DFT results

With MACE-MPA-0 (machine-learned potential), we obtain for Y2Mo2O7 (space group Fd-3m) (+1% biaxial strain in the (001) plane) an energy difference ΔE with respect to the unstrained lattice of 2.346 meV/atom and an avg. in-plane stress (+ = tension) of 2.890 GPa.

With EAM (force field), we obtain for Co3Pd (space group Pmmn) a lowest zone-center optical phonon frequency (negative if imaginary) of 103.5 cm^-1.

With rev-vdW-DF2, we obtain for monoclinic molybdenum titanium selenide MoTiSe4 (space group C2/m, #12) a cell volume per atom of 20.7 Å^3/atom.

With r²SCAN, we obtain for tetragonal yttrium manganese copper antimonide YMnCuSb2 (space group I-4m2, #119) (remark: not the ground state; doubtful) a cell volume per atom of 22.3 Å^3/atom.